Computed values

Q: What does DFT-LDA give for the (100) surface of Bi₃TeS₆ (space group P2₁/m, no. 11)?
A: The electron work function is 4.44 eV.

Task: estimate the HSE06 hybrid DFT result for potassium tin arsenide (KSn₃As₃) (space group Pnma, no. 62).
Answer: computed band gap Eg 0.84 eV

Task: estimate the r2SCAN meta-GGA result for RhCuGa₂ intermetallic (space group Cmme, no. 67).
Answer: formation energy per atom -0.47 eV per atom

Task: estimate the r2SCAN meta-GGA result for the (011̄5) surface of hafnium zirconium oxide (Hf₃Zr₉O₄) (space group R32, no. 155).
Answer: surface energy σ 2.11 J/m^2